DFT results

Task: estimate the DFT-r2SCAN result for fluorine substituting for oxygen in amorphous gallium zinc oxide with Ga:Zn = 5:1 (site average) (remark: a learned potential made the glass; not checked against measurements; a lower hop is often missed; one hop doesn't show how mobile it is).
Answer: minimum single-hop activation energy for F migration, q = +1 1.26 eV